First-principles data

Q: What does HSE give for interstitial O near the interface of amorphous HfO2 on amorphous Al2O3 (0.3 Å into the amorphous Al2O3 from interface 2, bonded to 2 Al + 1 Hf at charge 0, bonded to 2 Al + 1 Hf at charge -2) (remark: one site in one model; a metastable level; this method missed its lab check; includes rebonding)?
A: The vertical level above valence band of amorphous HfO2 (charge -1 to 0) is -0.11 eV, the relaxation energy after the vertical transition (charge -1 to 0) is 2.65 eV and the mass-weighted displacement ΔQ between the charge states (0/-1) is 4.1 amu^½ Å.